Calculated properties

Ba3NiO4 (space group R-3c)
functional: PBEsol+SOC
largest spin moment on one atom: 1.249 μB
largest orbital moment on one atom, in size: 0.111 μB

La2Pt3NiAl4 (space group P-4m2), neutral Pt interstitial, 30-atom cell, from the pure elements
functional: SCAN+rVV10
remark: doubtful: it includes the strain energy of another functional's geometry
defect formation energy: -1.22 eV